Calculated properties

r2SCAN run on palladium in copper at 900 K finished: ΔG_seg (bulk → GB) = -0.185 eV, strongest segregation energy = -0.374 eV, solute relaxation volume = 4.03 Å³
r2SCAN run on iodine in copper at 900 K finished: ΔG_seg (bulk → GB) = -1.21 eV, strongest segregation energy = -1.49 eV, solute relaxation volume = 16.4 Å³
r2SCAN run on tantalum in platinum at 500 K finished: ΔG_seg (bulk → GB) = -0.076 eV, strongest segregation energy = -0.214 eV, solute relaxation volume = 1.49 Å³
r2SCAN run on molybdenum in copper at 650 K finished: ΔG_seg (bulk → GB) = -0.439 eV, strongest segregation energy = -0.563 eV, solute relaxation volume = 5.63 Å³
r2SCAN run on carbon in aluminum at 600 K finished: ΔG_seg (bulk → GB) = -0.486 eV, strongest segregation energy = -0.771 eV, solute relaxation volume = 6.55 Å³
r2SCAN run on lithium in nickel at 600 K finished: ΔG_seg (bulk → GB) = -0.231 eV, strongest segregation energy = -0.256 eV, solute relaxation volume = -0.088 Å³
r2SCAN run on manganese in copper at 600 K finished: ΔG_seg (bulk → GB) = -0.234 eV, strongest segregation energy = -0.346 eV, solute relaxation volume = 3.48 Å³
r2SCAN run on tin in copper at 800 K finished: ΔG_seg (bulk → GB) = -0.583 eV, strongest segregation energy = -1.01 eV, solute relaxation volume = 10.6 Å³
r2SCAN run on palladium in silver at 800 K finished: ΔG_seg (bulk → GB) = -0.033 eV, strongest segregation energy = -0.025 eV, solute relaxation volume = -3.04 Å³
r2SCAN run on hydrogen in copper at 650 K finished: ΔG_seg (bulk → GB) = -0.210 eV, strongest segregation energy = -0.298 eV, solute relaxation volume = 2.89 Å³
r2SCAN run on scandium in copper at 550 K finished: ΔG_seg (bulk → GB) = -0.839 eV, strongest segregation energy = -0.983 eV, solute relaxation volume = 9.34 Å³
r2SCAN run on silver in copper at 700 K finished: ΔG_seg (bulk → GB) = -0.359 eV, strongest segregation energy = -0.613 eV, solute relaxation volume = 6.21 Å³
r2SCAN run on Hg in Al at 600 K finished: ΔG_seg (bulk → GB) = -0.417 eV, strongest segregation energy = -0.595 eV, solute relaxation volume = 7.31 Å³
r2SCAN run on osmium in aluminum at 600 K finished: ΔG_seg (bulk → GB) = -0.464 eV, strongest segregation energy = -0.595 eV, solute relaxation volume = -7.95 Å³
r2SCAN run on palladium in aluminum at 700 K finished: ΔG_seg (bulk → GB) = -0.352 eV, solute relaxation volume = -3.66 Å³
r2SCAN run on zirconium in silver at 750 K finished: ΔG_seg (bulk → GB) = -0.144 eV, strongest segregation energy = -0.243 eV, solute relaxation volume = 4.83 Å³
r2SCAN run on bismuth in silver at 400 K finished: ΔG_seg (bulk → GB) = -0.404 eV, strongest segregation energy = -0.623 eV, solute relaxation volume = 12.8 Å³
r2SCAN run on sodium in aluminum at 900 K finished: ΔG_seg (bulk → GB) = -0.818 eV, strongest segregation energy = -0.920 eV, solute relaxation volume = 9.49 Å³
r2SCAN run on Au in Al at 750 K finished: ΔG_seg (bulk → GB) = -0.472 eV, strongest segregation energy = -0.527 eV, solute relaxation volume = 0.616 Å³
r2SCAN run on lead in nickel at 400 K finished: ΔG_seg (bulk → GB) = -1.07 eV, strongest segregation energy = -1.44 eV, solute relaxation volume = 11.8 Å³
r2SCAN run on gallium in aluminum at 650 K finished: ΔG_seg (bulk → GB) = -0.240 eV, strongest segregation energy = -0.300 eV, solute relaxation volume = 0.991 Å³
r2SCAN run on vanadium in copper at 700 K finished: ΔG_seg (bulk → GB) = -0.327 eV, strongest segregation energy = -0.405 eV, solute relaxation volume = 3.91 Å³
r2SCAN run on selenium in silver at 500 K finished: ΔG_seg (bulk → GB) = -0.366 eV, strongest segregation energy = -0.624 eV, solute relaxation volume = 5.09 Å³